DFT results

r2SCAN+U run on SrFe₂(SeO₃)₄ in P2/m, (112) face finished: γ_surf = 0.4 J m-2
phonons alone in r2SCAN, at 300 K run on AcIr₂Ge₂ in P4/nmm finished: r2SCAN electron mean free path at 300 K = 3.5 nm
r2SCAN+U run on LiNiVO₄ in Imma, (001) face finished: ionization potential = 7.2 eV
HSE06+D3 run on MoSe₂ in R3m finished: ΔHf = -0.8 eV/atom [measured: MoSe2 (P63/mmc): formation enthalpy = -234.4 kJ/mol (298 K, fluorine combustion calorimetry)]